formula	space group	case	functional	remark	result	observed
stibnite (antimony trisulfide)	-	-	RPBE	it relaxed far from the starting structure; of the electrons alone, at long wavelengths	refractive index 2.65; birefringence 1.28	refractive index 4.49 (stibnite, at 589.3 nm, lower of two directional values), size of the birefringence 0.37 (stibnite, single crystal, at 431 nm, difference of two measured principal indices)
scheelite-type potassium periodate	-	-	hybrid DFT (HSE06)	of the electrons alone, at long wavelengths	refractive index 1.57; birefringence 0.0227	refractive index 1.6205 (tetragonal, at 589 nm)
LiI (lithium iodide)	Fm$\bar{3}$m	at the r2SCAN+rVV10 geometry	r2SCAN+rVV10 with independent particles and HSE06's gap, at long wavelengths	-	refractive index 2.03; birefringence 0.000	refractive index 1.96 (298 K, Eu-activated)
BaZnF$_{4}$ (barium zinc fluoride)	Cmc2$_{1}$	crystal structure from r2SCAN with D4 dispersion	DFT (r2SCAN)	of the electrons alone, at long wavelengths	refractive index 1.55; birefringence 0.0311	refractive index 1.498 (single crystal, least principal value, along b axis (A21am setting))
orthorhombic yttrium orthoferrite	-	cell and ions relaxed in r2SCAN+U	r2SCAN+U with independent particles and HSE06's gap, at long wavelengths	-	refractive index 2.17; birefringence 0.0466	size of the birefringence 0.034 (single crystal, n_a - n_b, light along c, wavelengths 1100-1800 nm; later compensator data somewhat smaller, polarization rotation spectrum)
SrGa$_{2}$O$_{4}$ (strontium gallate)	P2$_{1}$/c	-	revPBE+D3	of the electrons alone, at long wavelengths	refractive index 1.84; birefringence 0.0456	-
SrGeO$_{3}$ (strontium germanate)	Pm$\bar{3}$m	-	revPBE+D3	of the electrons alone, at long wavelengths	refractive index 2.26; birefringence 0.000	-
rock-salt KBr	Fm-3m	-	revPBE+D3	of the electrons alone, at long wavelengths	refractive index 1.58; birefringence 0.000	refractive index 1.56 (at 632 nm)
CaTa4O11	P6322	-	hybrid DFT (HSE06)	of the electrons alone, at long wavelengths	refractive index 2.09; birefringence 0.0543	-
m-gallium telluride	-	-	revPBE+D3	of the electrons alone, at long wavelengths	refractive index 3.45; birefringence 0.120	-
rock-salt CoO	Fm-3m	on the r2SCAN+U structure	r2SCAN+U with independent particles and r2SCAN+U's gap, at 589 nm	-	refractive index 2.38; birefringence 0.0394	refractive index 2.3 (at 589 nm)
Sr$_{2}$CuO$_{2}$Cl$_{2}$ (strontium copper oxychloride)	I4/mmm	at the r2SCAN+rVV10 geometry	hybrid DFT (HSE06)	on the structure from r²SCAN+rVV10, of the electrons alone, at long wavelengths	refractive index 1.94; birefringence 0.135	-
EuWO4	I41/a	-	B3LYP	of the electrons alone, at long wavelengths	refractive index 1.94; birefringence 0.0205	-
antifluorite magnesium germanide	Fm$\bar{3}$m	-	DFT (r2SCAN)	of the electrons alone, at long wavelengths	refractive index 3.55	refractive index 3.73
orthorhombic dysprosium orthoferrite	-	-	revPBE	of the electrons alone, at long wavelengths	refractive index 3.20; birefringence 0.170	size of the birefringence 0.034 (orthorhombic perovskite, at 633 nm)
zinc-blende AlP	F-43m	on the r2SCAN structure	hybrid DFT (HSE06)	on the structure from r²SCAN, of the electrons alone, at long wavelengths	refractive index 2.69; birefringence 0.000	refractive index 3 (zincblende, at 500 nm)